First-principles data

Calculations on BaBe(CO3)2 (I-42d) with HSE yield an atomic volume of 12.6 Å3/atom. With r2SCAN+U+rVV10, we obtain for Cu3FeGa2Rh2O9 (P-6m2) a net magnetisation per magnetic atom with non-collinear spins allowed of 0.00 μB. With r²SCAN, we obtain for Sc2TaWFe8 (P3m1) an atomic volume of 13.8 Å3/atom. With r2SCAN+rVV10, we obtain for AgAu2BiO (P1) an atomic volume of 18.5 Å3/atom. With r²SCAN, we obtain for MoFe3Au3ZnSn (P4mm) an energy above the lowest-energy combination of other phases of 71 meV/atom, a crystal binding energy relative to isolated atoms of 3.86 eV/atom and an electronic density of states at the Fermi level N(E_F) of 0.48 per eV per atom. With r2SCAN+rVV10, we obtain for CuAl2SbO6 (C2/m) a density of 4.41 g/cc, an energy above the lowest-energy combination of other phases of 205 meV/atom and a crystal binding energy relative to isolated atoms of 5.31 eV/atom. With r²SCAN, we obtain for BiCrBPTe6 (P1) (remark: the magnetic order is undecided) a net spin moment of 0.30 μB/atom. With r2SCAN+U, we obtain for CaW2O6 (Pmn21) an atomic volume of 12.6 Å3/atom. With GGA-PBEsol, we obtain for Mn3Ni2Be20Al5 (C2) a K_0 of 151 GPa. With r2SCAN+rVV10, we obtain for Cs2HgTe (Fm-3m) an atomic volume of 43.4 Å3/atom. Calculations on WSb2F (Pmmn) with r2SCAN+rVV10 yield a density of 8.39 g/cc, an energy above the lowest-energy combination of other phases of 311 meV/atom, a crystal binding energy relative to isolated atoms of 4.26 eV/atom and an electronic density of states at the Fermi level N(E_F) of 0.48 per eV per atom. Calculations on Na2Mg6(CO3)7 (P321) with HSE (remark: the crystal is unstable) yield a ΔE for CO2 release of 1.01 eV per molecule. Calculations on RbTlI2Br2 (Pnna) with HSE yield an atomic volume of 46.7 Å3/atom. With HSEsol, we obtain for BaSb2Te4 (Fdd2) (spin-restricted) an atomic volume of 35.0 Å3/atom. Calculations on Cu2Ta2Se5 (P21/m) with r2SCAN+rVV10 yield a net spin moment of 0.00 μB/atom. Calculations on a Co2MnSi(010) slab (Imm2) with r²SCAN yield an E_surf of 1.94 J/m2.